DFT results

TaFe₂Pd (space group P4/mmm) / r2SCAN / Ta 5d PDOS at E_F (states/eV/Ta atom) 0.24 / Fe 3d PDOS at E_F (states/eV/Fe atom) 0.65 / Pd 4d PDOS at E_F (states/eV/Pd atom) 0.14
BaPb(SO₄)₂ (space group Pmc2₁) / r2SCAN / number of 3p electrons per sulfur atom in filled states 1.2 / sulfur 3p band centre (filled states only, valence band top at zero) -5.83 eV / number of 2p electrons per oxygen atom in filled states 4.9 / oxygen 2p band centre (filled states only, valence band top at zero) -2.62 eV
Ba2Mg3Cd (space group P63/mmc) / r2SCAN / number of 5p electrons per barium atom in filled states 6.0 / Ba 5p-band center vs. E_F (occupied states) -14.22 eV / number of 4d electrons per cadmium atom in filled states 10 / Cd 4d-band center vs. E_F (occupied states) -8.71 eV
Lu₄MnS₇ (space group Cm) / HSE06 / computed minimum direct band gap 2.09 eV
CeHPo (space group P6̄m2) / r2SCAN / volume 23.4 Å³ per atom
Cr₂WF₈ (space group P1̄) / r2SCAN+U / elastic stiffness constant C45 1.7 GPa / elastic stiffness constant C46 5.2 GPa / elastic stiffness constant C56 -9.1 GPa
ZrCu₂ (space group P6/mmm) / r2SCAN / number of 4d electrons per zirconium atom in filled states 3.4 / Zr 4d-band center vs. E_F (occupied states) -2.17 eV / number of 3d electrons per copper atom in filled states 9.7 / Cu 3d-band center vs. E_F (occupied states) -3.28 eV
Li₆OsO₆ (space group R3̄) / r2SCAN / in-plane (ab) hole effective mass 6.2 m0 / m_h* (∥ c) 7.8 m0
Pd₅AuBi (space group P4/mmm) / r2SCAN / density of states at the Fermi energy including spin-orbit interaction 0.60 per eV per atom
CuC₆N₂H₄SCl (space group Ima2) / r2SCAN+rVV10 / ratio of bulk modulus to shear modulus 2.93 / longitudinal sound velocity v_L 3.82 km s⁻¹ / shear wave velocity 1.85 km s⁻¹ / average speed of sound 2.08 km s⁻¹ / T_Debye 273 K / minimum lattice thermal conductivity κ_min 0.82 W/(m·K)
Cd₆SnO₈ (space group Fm3̄m) / r2SCAN + SOC / r2SCAN+SOC band gap 0.55 eV
SrCa(O₂)₂ (space group C2) / r2SCAN / m_h at 3° to [100] 0.97 m0 / hole mass 3° off the ab-plane normal 3.0 m0 / m_h* along b 4.8 m0
Na₃PrI₆ (space group C2) / r2SCAN+rVV10 shifted to the HSE06 gap / index of refraction at 589 nm almost perpendicular to the ab-plane 2.00 / RI at 589 nm (vibration direction 9° from a) 2.00 / refractive index along the b axis at 589 nm 2.01
ZrTi₂Pd₄P₄ (space group Pm) / r2SCAN / number of 3p electrons per phosphorus atom in filled states 3.8 / P 3p-band center vs. E_F (occupied states) -4.36 eV
Cs3TlW2S8 (space group P-3m1) / r2SCAN+rVV10 / E_form -1.01 eV/atom
CaPt₂Si₂ (space group I4/mmm) / r2SCAN / average Ca Bader charge 1.45 e / average Pt Bader charge -1.94 e / average Si Bader charge 1.21 e
Nb₃MnGa₂C₂ (space group P3m1) / r2SCAN / on-site magnetic moment m_Mn 2.91 μB
RbIBr4 (space group C2/c) / r2SCAN+rVV10 / number of 4p electrons per rubidium atom in filled states 6.0 / rubidium 4p band centre (filled states only, valence band top at zero) -9.50 eV / number of 5p electrons per iodine atom in filled states 4.2 / number of 4p electrons per bromine atom in filled states 5.4 / bromine 4p band centre (filled states only, valence band top at zero) -1.47 eV
BaUNpS6 (space group P-31c) / r2SCAN+rVV10 / magnitude of the S quadrupole coupling constant 1.58 MHz / highest-frequency S NQR line 0.888 MHz
Er₂CuB₄O₁₀ (space group P2₁/c) / r2SCAN / electron density-of-states effective mass 10 m0 / conduction band effective density of states N_c at room temperature 8.2e+20 per cm³ / ΔE to next CB (same spin) 0.00 eV / spin splitting between the conduction band edges 3.62 eV / effective mass (holes) 37 m0 / hole density-of-states effective mass 13 m0
RbKAg₂Po₂ (space group P3̄m1) / r2SCAN+rVV10 / volume 34.1 Å³ per atom
CsNiRuBr₆ (space group P312) / r2SCAN+U+rVV10 / average Cs Bader charge 0.87 e / average Ni Bader charge 1.02 e / average Ru Bader charge 0.95 e / average Br Bader charge -0.47 e
MgAg₂Ga (space group Fm3̄m) / r2SCAN / modulus of elasticity in shear 24.8 GPa / Young's modulus 67.8 GPa / Poisson ratio (ν) 0.37 / density 7.57 g/cm³ / bulk modulus (K) 84.1 GPa / universal elastic anisotropy (A_U) 7.2
GeSiO₄ (space group I4̄) / r2SCAN / in-plane (ab) hole effective mass 13 m0 / m_h* (∥ c) 18 m0